Computed values

HBr adsorbed on Si(111), with one CH3 on each top Si atom, coverage 0.87 per nm², intact / r2SCAN+rVV10 / shortest nonbonded distance from adsorbate H to surface C: 2.49 Å / largest change in Br-H bond length on adsorption: 0.006 Å
YMgGa (P-62m), r2SCAN structure / DFT-PBEsol / mean Fermi velocity: 3.93 ×10⁵ m/s
perovskite CaTiO3 supercell of 8 formula units with 1 Ti replaced by Ga and another 1 by Nb, stress-free P1 cell, most stable ordering found, pseudocubic frame with a ≤ b ≤ c, single-domain state at 0 K, strain held fixed / DFT (LDA) (remark: the same calculation in r2SCAN+rVV10 missed its lab check; functionals disagree on how polar it is; the cell is polar, so this may be a frozen ferroelectric's response; r2SCAN+rVV10 overestimates undoped CaTiO3's permittivity) / permittivity between fields of ±1 MV/cm (along b): 120 / polarization induced by 1 MV/cm (along b, in the stiffer sense): 10.34 μC/cm² / energy density stored at 1 MV/cm (along b, in the stiffer sense): 4.38 J/cm³ / polarization induced by 1 MV/cm (along b, in the softer sense): 10.81 μC/cm² / energy density stored at 1 MV/cm (along b, in the softer sense): 4.43 J/cm³
gas-phase BiCl homolysis to Bi and Cl / r2SCAN-D4//ωB97X-D3(BJ) (remark: not checked against measurements) / bond dissociation energy at 0 K: 3.16 eV
the gas-phase oxidative addition MoCp2 + SiH4 → MoH(SiH3)Cp2 / ωB97M-V//ωB97X-D3(BJ) (remark: this method missed its lab check on activation energies; part of the path wasn't followed, so the barrier may be higher) / transition-state enthalpy at 298 K (relative to the separated reactants, triplet path): 46.1 kJ/mol
amorphous phase of ZrSiO4, reaction Zr-O + H2O → Zr-OH + H-O of one molecule with one Zr-O bond, bond selected as typical, Zr–O distance 2.12 Å, first shell of 7 O for the attacked Zr and 3 Zr for the leaving O, Zr–O–Zr angles involving the bond 109°, 132° / r2SCAN+rVV10 (remark: this method missed its lab check on reaction energies; a learned potential made the glass; other bonds change too; the search is unsure in glasses with a metal; the attacked bond doesn't fully break; includes a lasting rearrangement of the glass) / free energy of reaction (each gas at 1 bar, 25 °C): 0.65 eV / free energy of reaction (each gas at 1 bar, 400 °C): 1.28 eV / free energy of reaction (each gas at 1 bar, 900 °C): 2.07 eV
wet-etch step in which H3PO4 in water breaks the Ga-N bond of the GaN cluster model GaCl2(H2O)-NH2, 3 additional explicit waters, etchant concentration 1 mol/L, via initial coordination of the entering group to the metal / ωB97M-V/SMD//B3LYP-D4 (remark: this method missed its lab check; the metal has fewer neighbors than in many solids, so may react far more easily than its film; the metal may hold too few waters; ωB97M-V's barriers on metals are below measured ones) / Gibbs energy barrier at 25 °C (largest rise from the reactants or any minimum reached first): 59.4 kJ/mol / log10 of the Eyring rate per bond in s⁻¹ (25 °C, 1 mol/L of etchant): 2.4
amorphous In-Ga-Zn oxide (In:Ga:Zn = 1:3:2), O atom (bonded to 1 In and 2 Ga; 3.57 Å from the defect) at an O vacancy (charge +2; the missing O was bonded to 2 In and 2 Zn; nearest metals In at 2.0 Å, In at 2.2 Å, Zn at 2.7 Å, Zn at 3.2 Å and Zn at 3.7 Å) / HSE06 on r2SCAN geometries (remark: such values missed their lab check; a learned potential made the glass) / quadrupole coupling C_Q of ¹⁷O: 4.56 MHz
Ge-substituted Pbca ZrO2 (antipolar orthorhombic), Ge/(all cations) = 6.25%, epitaxially strained to the (111) plane of the polar phase at 0% biaxial strain, in its own lowest-energy orientation, single Zr30Ge2O64 SQS / DFT (r2SCAN) (remark: not checked against measurements) / shortest edge of the pseudocubic cell: 5.046 Å / middle edge of the pseudocubic cell: 5.099 Å / longest edge of the pseudocubic cell: 5.261 Å
gas-phase reaction Cr(CO)5(OH2) → Cr(CO)4(OH2) + CO / ωB97M-V//PBE0-D3(BJ) (remark: this method missed its lab check; a structure keeps a stray imaginary mode) / bond dissociation enthalpy at 298 K: 124.9 kJ/mol / Gibbs energy of reaction at 298 K and 1 bar: 81 kJ/mol / Gibbs energy of reaction at 500 K and 1 bar: 50 kJ/mol / Gibbs energy of reaction at 700 K and 1 bar: 19 kJ/mol
the gas-phase dissociative ionization e⁻ + Fe(CO)2 → Fe(CO)⁺ + CO + 2 e⁻ / ωB97M-V//ωB97X-D3(BJ) (remark: not checked against measurements; unsure, as CCSD(T) disagrees) / thermochemical threshold energy at 0 K: 7.75 eV
Cu (Fm-3m), impurity-diffusion jump of one germanium atom into a neighboring copper vacancy, d = 2.53 Å, Δ(x, y, z) = (0, 0.5, 0.5) in fractional coordinates / DFT-PBEsol (remark: not checked against measurements) / energy barrier: 0.53 eV
gaseous Hmmp⁺, doublet, cation of: 1-methoxy-2-methyl-2-propanol / ωB97X-D3(BJ) / least positive Hirshfeld charge on one CH3 group: 0.14 e / most positive Hirshfeld charge on one CH3 group: 0.25 e / Hirshfeld charge on the O atom that bears no H: -0.05 e / Hirshfeld charge on the CH2 group: 0.27 e / Hirshfeld charge on the C atom that bears no H: 0.14 e / Hirshfeld charge on the OH group: 0.11 e
amorphous In-Ga-Zn-O (In:Ga:Zn = 1:3:6), Zn atom (bonded to 5 O; 3.81 Å from the defect) at interstitial H (charge +1; as a hydroxyl; nearest metals Ga at 2.4 Å, Zn at 2.4 Å, Zn at 2.6 Å, Ga at 3.2 Å and Zn at 3.4 Å) / HSE06 on r2SCAN geometries (remark: such values missed their lab check; a learned potential made the glass) / quadrupole coupling C_Q of ⁶⁷Zn: -26.8 MHz
the gas-phase dissociation SiCl3(Me-amd)⁺ → SiCl2(Me-amd)⁺ + Cl, Me-amd: N,N'-dimethylacetamidinato / ωB97M-V//ωB97X-D3(BJ) (remark: not checked against measurements) / dissociation energy at 0 K: 0.97 eV
ZnGaInO4 (P2/m), Vac(O)–Vac(Ga) pair, Ga/Zn order: rows, net charge: 0, spin: 1/2, site: O, neighbors: 2 Ga + 2 Zn (avg. 1.99 Å), symmetry: ~C1 / r2SCAN on HSE06 geometries / net spin on all the Ga atoms: -0.01 electrons / net spin on all the In atoms: 0.00 electrons / net spin on all the O atoms: 0.96 electrons / net spin on all the Zn atoms: 0.05 electrons
distorted cubic TaN(100) without adsorbates, surface Ta atom (bonded to 5 N, and to O of the adsorbate; 0.6 Å below the adsorbate-free surface's top heavy atom) beside reacted CO (turned into CNO (with N from the slab, on Ta)), coverage = 0.65/nm2 / PBEsol ΔSCF on r2SCAN+rVV10 geometries (remark: its lab check passed, but had no case like this; the thin slab distorts; the surface is metastable, as it has a lower form; includes a rearrangement of the slab; the slab is probably too thin, so it may be 0.4 eV off; its calibration, in a metal, may not carry over; other products may be lower) / core-level Ta 4f7/2 binding energy (from the Fermi level, calibrated to one measured line): 23.80 eV
amorphous SiO2 with 4.1 OH per nm², reaction O-H* + HfCl4 → O-HfCl3* + HCl at a full inhibitor layer of bis(dimethylamino)dimethylsilane (bound by SiMe2(NMe2)2 + H* → SiC4H12N* + C2H7N; 2.1 per nm²), 1.45 nm² cell / r2SCAN+rVV10 (remark: one patch of a glass that a learned potential made; the slab has a lower form) / reacting H-Cl distance at the transition state: 1.40 Å / reacting Hf-O distance at the transition state: 2.06 Å / reacting O-H distance at the transition state: 1.47 Å / reacting Hf-Cl distance at the transition state: 2.73 Å
reaction Ti(C6H6)2* → Ti(cyclo[CCHCHCHCHCH])(C6H6)* + H* on Si-terminated C54-TiSi2(111) precovered with 15.4 Si per nm², in-plane cell area 1.82 nm² / optB88-vdW//rev-vdW-DF2 (remark: the same calculation in rev-vdW-DF2 missed its lab check on clean surfaces' barriers; the surface itself rearranges; the barrier may be too high, as the path starts above the reactants' lowest state; the layer is metastable; the barrier may be too low, as DFT didn't follow the whole path) / activation barrier from the adsorbed reactant: 0.98 eV
Ga2O3 (amorphous), O atom (neighbours Ga at 1.83 Å (which has 4 O), Ga at 1.87 Å (4 O), Ga at 1.92 Å (5 O)), defect-free quenched configuration #2 / HSE06 ΔSCF on r2SCAN geometries (remark: not checked against measurements; a learned potential made the glass) / core-level O 1s binding-energy shift (relative to its element's mean in the defect-free film): -0.06 eV
interstitial O2 molecule in a-InGaZnO of composition In:Ga:Zn = 5:1:3, charge 0, as a triplet O2 molecule, with O bonded to Zn at 2.40 Å, In at 2.62 Å, and O bonded to no metal / DFT (r2SCAN) (remark: a learned potential made the glass) / O-O bond length: 1.223 Å / highest harmonic wavenumber of the defect's atoms, with the host held: 1426 cm-1 / mean Bader charge of that O: -0.12 e
tetragonal (P42/nmc) Hf0.5Zr0.5O2 with Mg on 3.12% of the cation sites and compensating vacancies on 1.56% of the O sites, clamped to the polar phase's (001) plane at 0% biaxial strain, in its own lowest orientation, one quasi-random Zr16Hf15MgO63 cell / r2SCAN+rVV10 (remark: the cell is held, and may deform if free) / mean Born effective charge of Mg: 2.28 e / mean Born effective charge of Hf: 5.24 e / mean Born effective charge of Zr: 5.36 e / mean Born effective charge of O: -2.65 e
anatase TiO2 co-doped with 2 La and 1 Mo on Ti sites per 8 formula units, energetically preferred among sampled configurations, mechanically free, P1 structure, axes a ≤ b of the anatase parent cell / PBEsol on r2SCAN+rVV10 geometries (remark: not checked against measurements; the anatase cell is probably only metastable; the anatase cell is partly reconstructed) / mean Born effective charge of Mo along a: 4.45 e / mean Born effective charge of Mo along b: 6.99 e / mean Born effective charge of Mo along c: 5.32 e / mean Born effective charge of O along a: -2.66 e / mean Born effective charge of O along b: -2.84 e / mean Born effective charge of O along c: -2.38 e
zinc-blende Al0.67Sc0.33N co-doped with 2.08% Be on the cation sublattice and 2.08% O on the anion sublattice, fully relaxed, single Al31Sc16BeN47O SQS / r2SCAN+rVV10 (remark: not checked against measurements) / lattice constant a: 4.525 Å
H-terminated Si(001)-(2×1) except at the reaction site, reaction Cl* + H* → HCl(g) (recombinative desorption) at the two atoms of one dimer (Si-Cl and C-H), A = 2.36 nm² per surface cell / RPBE//r2SCAN+rVV10 (remark: r2SCAN+rVV10 missed its lab check on barriers; a lower path may exist) / activation barrier: 2.68 eV / reverse barrier (from the adsorbed products): 0.04 eV / overall barrier (largest rise from any state to a later one, desorption included): 2.70 eV
pristine W(110), phenol adsorbed, in-plane cell area 1.13 nm², pressure of the gas 10 Pa / transition-state theory on optB88-vdW//r2SCAN+rVV10 (remark: not checked against measurements) / log10 of the equilibrium fractional coverage by the intact molecule, ignoring reactions (250 °C): 0.0
gaseous NbI4, name: niobium tetraiodide / binary-encounter-Bethe (BEB) theory on Hartree-Fock orbitals with an ωB97M-V threshold (remark: not checked against measurements; its ionization threshold is unsure; Hartree-Fock's electronic state may differ from DFT's) / peak total electron-impact ionization cross section: 24.1 Å² / electron energy at the peak of the ionization cross section: 56 eV
aqueous [Ti(OH)3(H2O)3], octahedral, doublet / B3LYP-D4/C-PCM with 12 explicit outer waters / mean bond length from Ti to hydroxide: 1.976 Å / mean bond length from Ti to water: 2.267 Å / mean number of hydrogen bonds donated to the outer waters: 7.7 / mean number of hydrogen bonds accepted from the outer waters: 6.3
Al3Ni5 (Cmmm), point defect Vac(Ni), in the setting with a < b / RPBE + transition-state theory with r2SCAN vibrations (remark: the same calculation in r2SCAN missed its lab check on diffusion in compounds) / log10 of the defect's own diffusion coefficient in cm²/s at 300 °C (along c): -16.1
reaction RhCp(CO)2* + O* → Rh(cyclo[CCHCHCHCH])(CO)2* + OH* on Rh(111) / harmonic transition-state theory on r2SCAN+rVV10//rev-vdW-DF2 (remark: the same calculation in rev-vdW-DF2 missed its lab check on barriers; a ligand is bound by another atom than usual; the slab's lower magnetic state isn't used) / log10 of the backward rate constant in s⁻¹ (300 °C, per site at unit coverages): -2.5
pristine Ru(0001), (1-ethyl-1,4-cyclohexadiene)(ethylbenzene)ruthenium adsorbed on a full inhibitor layer of acetylacetone (enol) (bound by Hacac → C5H7O2* + ½ H2; 2.5 per nm²), A = 1.57 nm² per cell / transition-state theory on rev-vdW-DF2//r2SCAN+rVV10 (remark: not checked against measurements; with estimated vibrations) / Arrhenius activation energy of molecular desorption (250 °C): 0.80 eV / log10 of the rate constant of molecular desorption in s⁻¹ (150 °C): 9.6 / log10 of the rate constant of molecular desorption in s⁻¹ (250 °C): 11.4 / log10 of the rate constant of molecular desorption in s⁻¹ (350 °C): 12.6
B2 MgAg (Pm-3m) / r2SCAN+SOC + Boltzmann transport (remark: the same calculation in r2SCAN missed its lab check) / electron mean free path at 295 K, as ρλ over the phonon-limited resistivity: 24.8 nm / current-weighted electron mean free path at 295 K: 26.1 nm